DFT results

| crystal | symmetry | system | method | result |
|---|---|---|---|---|
| Ga2NP(11-20) surface | P3m1 | 3.5 Å thick film | PW91 | calculated E_g (direct) 2.316 eV |
| HfNb3N4(100) surface | Imm2 | 4.5 Å thick film | DFT-PBE | mean nearest-neighbor separation 2.045 Å; z_max − z_min of the slab's atomic positions 2.950 Å; closest atom–atom distance 1.995 Å |